[rev-vdW-DF2] H loss from SiHN(CH₃)₂* to give SiN(CH₃)₂* and H* on Si-terminated C49-TiSi₂(021) (a axis shortest, b axis longest): Si-H distance in the transition state (breaking bond) = 2.16 Å, magnitude of the transition state's imaginary frequency (rigid slab) = 660 cm-1, net Bader charge on the adsorbate in the transition state = -0.34 e, zero-point correction to the forward barrier = -0.10 eV